Computed values

[transition-state theory on r2SCAN+rVV10 (no better than guessing on published processes)] bare W(110) against amorphous Si₃N₄ having 4.3 NH₂ and 4.3 NH sites per nm², initial uptake of dicarbonyl(methylcyclopentadienyl)(nitrosyl)molybdenum after the inhibitor (dimethylamino)trimethylsilane (100 Pa; a full layer wherever it stays), precursor partial pressure 10 Pa (remark: this method missed its lab check on sticking probabilities; first steps on ideal surfaces, not a film's selectivity; one patch of a glass that a learned potential made; the slab has a lower form; this approach missed its lab check on selectivity; uptake on W(110) is rough): lg of the substrate-to-substrate uptake rate ratio, W(110) divided by Si₃N₄, T = 150 °C = 4.8, lg of the substrate-to-substrate uptake rate ratio, W(110) divided by Si₃N₄, T = 250 °C = 3.8, lg of the substrate-to-substrate uptake rate ratio, W(110) divided by Si₃N₄, T = 350 °C = 3.2
[rev-vdW-DF2] surface reaction Mo(NH)Cl₄(ads) → MoCl₄(ads) + NH(ads) on Mo/N-terminated β-Mo₂N(001) (remark: this method missed its lab check): activation energy from the adsorbed reactant = 1.10 eV
[r²SCAN] a-In–Ga–Zn–O with cation ratio In:Ga:Zn = 1:1:2, O atom (bonded to 2 In and 1 Zn; 3.00 Å from the defect) at an O vacancy (charge 0; the missing O was bonded to 1 In and 2 Zn; nearest metals In at 1.8 Å, Zn at 1.8 Å, Zn at 2.2 Å, Zn at 2.8 Å and In at 3.4 Å) (remark: such values missed their lab check; a learned potential made the glass): oxygen-17 quadrupolar coupling C_Q = 5.70 MHz, electric field gradient asymmetry parameter = 0.23
[r2SCAN+rVV10] Si₂₈B₆P₄O₇₅ glass (a borophosphosilicate with Si, B and P in the atomic proportions 14:3:2), reaction P-O + H2O → P-OH + H-O of one molecule with one P-O bond, one typical scissile bond of 1.57 Å, first coordination shell of the attacked P: 4 O, of the leaving O: 1 P and 1 Si subtending 127° (remark: this method missed its lab check on reaction energies; the glass is a bond-switching model): reaction free energy ΔG (T = 25 °C, p = 1 bar for each gas) = 0.13 eV, reaction free energy ΔG (T = 400 °C, p = 1 bar for each gas) = 0.77 eV, reaction free energy ΔG (T = 900 °C, p = 1 bar for each gas) = 1.57 eV
[ωB97M-V//ωB97X-D3(BJ)] gaseous TaMeCl3, name: trichloro(methyl)tantalum (remark: a ground state's spin is unsure): E(anion//anion) − E(anion//neutral) = -0.27 eV
[r²SCAN] boron arsenide in F-43m, No. 216, intrinsic Frank partial, Burgers vector 1/3⟨111⟩, line along ⟨110⟩, fault plane (111), core structure: 5/7 ring, with every atom fourfold, dipole array with cores 14 Å apart (remark: this method missed its lab check; the cell has little or no gap, so it may not be converged; the structures' cores lie at unlike spacings): relative core energy ΔE_core (vs the r2SCAN ground-state core, mean of As and B cores) = 0.379 eV/Å
[CCSD(T)//ωB97X-D3(BJ)] gas-phase dissociative electron attachment e⁻ + CH2C≡CH → CH2C⁻ + CH, parent molecule: propargyl radical (remark: not checked against measurements): thermodynamic threshold (T = 0 K) = 6.16 eV
[r2SCAN+rVV10] bare NiSi(010), in the setting Pnma, whose b is the shortest axis, surface Si atom (bonded to 4 Ni and Si; level with the surface's top heavy atom; one of 4 alike) (remark: the thin slab distorts; the surface is metastable, as it has a lower form): minimum Si–Ni bond length = 2.22 Å, maximum Si–Ni bond length = 2.36 Å, d_Si-Si = 2.46 Å
[CCSD(T)//ωB97X-D3(BJ)] reaction InBr₂(g) → InBr(g) + Br(g) (remark: not checked against measurements): 0 K bond dissociation energy = 1.35 eV
[r2SCAN on HSE06 geometries] rutile tin dioxide, carbon atom occupying an oxygen lattice site, charge -1, spin 1/2, about C2v symmetry, nucleus: Sn with 6 O at 2.03 to 2.07 Å, 4.85 Å from the atom with the most spin, mean of 4 alike: net unpaired spin inside the atomic Voronoi polyhedron = 0.001 electrons
[r2SCAN+rVV10] α-cristobalite SiO2(101) with 4.9 Cl per nm², surface O atom (bonded to 2 Si; 2.3 Å below the surface's top heavy atom; one of 8 alike): r(O-Si) = 1.61 Å
[PBEsol (partly with r2SCAN force constants) + T-matrix and Boltzmann transport] α-Al2O3 in R-3c, As on O's site, charge +5, As relaxed off the site, like an interstitial beside a vacancy, no free-carrier scattering, 1e20 defects/cm³ (remark: the same calculation in r2SCAN missed its lab check on dopants that give free carriers; the defect's scattering is probably a little low; rough, as an atom is too loosely held to be harmonic): mean inverse phonon lifetime at 2 THz from defect-induced force-constant changes alone = 12 ns⁻¹, mean inverse phonon lifetime at 3 THz from defect-induced force-constant changes alone = 75 ns⁻¹, mean inverse phonon lifetime at 4 THz from defect-induced force-constant changes alone = 180 ns⁻¹, mean inverse phonon lifetime at 6 THz from defect-induced force-constant changes alone = 390 ns⁻¹, mean inverse phonon lifetime at 8 THz from defect-induced force-constant changes alone = 330 ns⁻¹, mean inverse phonon lifetime at 12 THz from defect-induced force-constant changes alone = 320 ns⁻¹
[r²SCAN] iridium in Fm-3m, No. 225, under uniaxial strain perpendicular to (110), in-plane lattice parameters fixed: E_strain at tensile strain ε = 1.2% = 4.5 meV atom⁻¹, E_strain at tensile strain ε = 3% = 26.0 meV atom⁻¹, E_strain at tensile strain ε = 6% = 93.1 meV atom⁻¹, E_strain at tensile strain ε = 9% = 188.4 meV atom⁻¹
[r2SCAN-D4//ωB97X-D3(BJ)] gas-phase dissociative electron attachment e⁻ + (SiMe2O)3 → C6H17O3Si3 (SMILES [CH2][Si]1(C)O[Si](C)(C)O[Si](C)(C)O1) + H⁻, parent molecule: hexamethylcyclotrisiloxane (remark: not checked against measurements): thermodynamic threshold (T = 0 K) = 3.46 eV
[r2SCAN + transition-state theory] an O vacancy holding two H in amorphous InGaZnO4 of low density (5.53 g/cm³), mean over sites (remark: a learned potential made the glass; not checked against measurements): log10 rate constant (s⁻¹) at 100 °C for M–H → M′–H transfer over the lowest barrier, q = 0 = 1.1, log10 rate constant (s⁻¹) at 250 °C for M–H → M′–H transfer over the lowest barrier, q = 0 = 4.5, log10 rate constant (s⁻¹) at 400 °C for M–H → M′–H transfer over the lowest barrier, q = 0 = 6.4
[r2SCAN ΔSCF on HSE06 geometries] Al₂O₃ on InGaZnO₄ (both amorphous), added F atom (bonded to 2 Al at 1.76 to 1.98 Å with an angle of 113°; 4.2 Å into the amorphous Al2O3 from the interface) at an O vacancy with added 2 F (charge 0; 5.6 Å into the amorphous Al2O3 from the interface) in a stack (remark: atoms' shifts narrowly missed their lab check; one small model of the interface): F 1s photoelectron binding energy E_b (from the a-InGaZnO₄ valence-band top, scale anchored to one experimental line) = 684.10 eV
[r2SCAN ΔSCF on r2SCAN+rVV10 geometries] Si₃N₄(0001) (β phase, NH₂: 6.0 nm⁻², NH: 6.0 nm⁻²), Ti atom (in C9H21O3Ti; bonded to 3 O, and to N of the surface) of the adsorbed product of the step N-H* + Ti(OiPr)4 → N-Ti(OiPr)3* + iPrOH, adsorbate coverage of 0.67 per nm² (remark: not checked against measurements; the product may have lower forms; less sure, as electrons probably drifted into a level that the hole pulls down; less sure for a transition metal in a compound): core-level Ti 2p3/2 binding-energy shift (relative to Ti bonded to 4 O in gaseous Ti(OiPr)4) = -1.39 eV, final-state (screening) part of the Ti 2p3/2 shift (relative to Ti bonded to 4 O in gaseous Ti(OiPr)4) = -1.09 eV
[ωB97X-D3(BJ)] gaseous Mo(NH2)3⁻, triplet, anion of: triamidomolybdenum: Mo partial atomic charge (Hirshfeld) = 0.04 e, Hirshfeld charge per amido ligand = -0.35 e, Hirshfeld spin density on Mo = 1.89, Hirshfeld spin population per amido ligand = 0.04
[ωB97M-V//ωB97X-D3(BJ)] vapor-phase conversion of MoI₄ into MoH(NH₂)I₄ via NH₃ oxidative addition (remark: this method missed its lab check on transition metals' reaction enthalpies): ΔH_rxn at 298 K = 110.0 kJ mol⁻¹, ΔG_rxn (100 °C, 1 bar) = 166.2 kJ mol⁻¹, ΔG_rxn (200 °C, 1 bar) = 180.8 kJ mol⁻¹, ΔG_rxn (300 °C, 1 bar) = 195.2 kJ mol⁻¹, ΔG_rxn (400 °C, 1 bar) = 209.3 kJ mol⁻¹
[r2SCAN+rVV10] clean (110) surface of tungsten, reaction Hf(NMe2)4 → C8H23HfN4* + H* (by C-H scission; Hf(NMe2)4 = tetrakis(dimethylamido)hafnium) at a full inhibitor layer of acetic acid (bound by AcOH → C2H3O2* + ½ H2; 7.4 per nm²), less one molecule per cell,, in-plane cell area 1.48 nm²: TS bond length of the reacting C–H pair = 1.98 Å, TS bond length of the reacting H–W pair = 1.82 Å, TS bond length of the reacting C–W pair = 3.62 Å
[r2SCAN+rVV10] CO₂ on θ = 0.25 ML O (hcp hollows, 2×2) on Ru(0001), undissociated, 0.99 molecules/nm²: E_def(surface) = 0.02 eV, E_def(adsorbate) = 0.01 eV, interaction term of the adsorption energy, with adsorbate and surface in their deformed geometries = -0.50 eV, change in nonlocal dispersion energy on adsorption = -0.22 eV, zero-point energy change upon adsorption (ΔZPE) = 0.01 eV, maximum adsorbate vibrational wavenumber (harmonic approximation) = 2385 cm⁻¹
[HSE06-D3(BJ)//r2SCAN+rVV10] Si(111):H with one H per top Si, etch step (*Si)2SiF2 + HF(g) + NH3(g) → (*Si)SiF3 + *SiH + NH3(g) (HF breaking the Si-Si back bond, with NH3 as the proton's relay; once the site has reacted with 1 HF), 1.15 nm² slab cell (remark: r2SCAN+rVV10 missed its lab check on barriers): activation energy from an intermediate = 0.82 eV, transition-state energy relative to the separated reactants = -0.10 eV, backward barrier from the adsorbed product state = 1.13 eV, max_(i<j) (E_j − E_i) along the reaction path, including desorption = 0.83 eV
[RPBE//rev-vdW-DF2] the reaction H2* → 2 H* on Al/Ir-terminated IrAl(110) (remark: it probably has a faster way to split; the saddle is mainly another motion than the bond's breaking): activation energy from the adsorbed reactant = 0.21 eV, transition-state energy relative to the gas-phase reactant = 0.22 eV
[rev-vdW-DF2//r2SCAN+rVV10] clean (0001) surface of cobalt, reaction [C5H14NSi]* + Hf(NMe2)4 → NMe2* + [C5H14NSi]Hf(NMe2)3* (Hf(NMe2)4 = tetrakis(dimethylamido)hafnium) at a full inhibitor layer of (dimethylamino)trimethylsilane (bound by SiMe3(NMe2) → SiC5H14N* + ½ H2; 2.0 per nm²), in-plane cell area 1.47 nm² (remark: not checked against measurements; a structure isn't fully relaxed; from a constrained structure, not a true saddle): transition-state energy relative to the separated reactants = 1.63 eV, E_TS − E_IS, with the adsorbed state as initial state (IS) = 2.35 eV